First-principles data

r²SCAN predicts that Co7Mo3Nb3 in No. 160 (-1% axial strain in the [0001] direction) has a cell volume per atom of 12.8 Å³/atom.